{"formula": "RhCl on Rh(111) with 6.0 preadsorbed O atoms per nm²", "case": "1.01 nm² cell", "xc": "RPBE//rev-vdW-DF2", "remark": "the same calculation in rev-vdW-DF2 missed its lab check on clean surfaces", "E_form (ref. Rh(s), HCl(g), H₂(g)) [eV]": 0.71, "change in adsorption energy relative to the clean surface (positive = weaker binding) [eV]": 0.17}
{"formula": "Mo(321) with adsorbed MoO₂(CH₃)I", "xc": "RPBE//rev-vdW-DF2", "remark": "the same calculation in rev-vdW-DF2 missed its lab check; some starts fell apart, so it may be short-lived", "formation energy relative to Mo(s), CH₄(g), HI(g), H₂O(g) and H₂(g) [eV]": -3.32}
{"formula": "Ru(0001) with adsorbed CH₂NC", "xc": "rev-vdW-DF2", "remark": "this method missed its lab check", "E_f [CH₄(g)/NH₃(g)/H₂(g) reference] [eV]": 2.51}
{"formula": "adsorbed IrCl(CO) on Ir(111) with preadsorbed CO at 3.9 per nm²", "case": "1.03 nm² cell", "xc": "rev-vdW-DF2", "remark": "this method missed its lab check on clean surfaces", "formation energy relative to Ir(s), CH₄(g), H₂O(g), HCl(g) and H₂(g) [eV]": 1.18, "change in adsorption energy relative to the clean surface (positive = weaker binding) [eV]": 0.31}
{"formula": "one added water molecule (whole or as two hydroxyls) in amorphous InGaZnO4 of low density (5.53 g/cm³)", "case": "at a site beside a void where it rests at charge 0 as two hydroxyls, with O bonded to Ga at 1.87 Å, Zn at 1.94 Å, and O bonded to Zn at 2.02 Å, Zn at 2.02 Å, In at 2.42 Å, Fermi level at the conduction band minimum, against water vapour", "xc": "DD-PBE0", "remark": "a learned potential made the glass; not checked against measurements, and a related check on crystals missed; without dispersion; one site in one model", "formation energy at charge 0 [eV]": -1.07}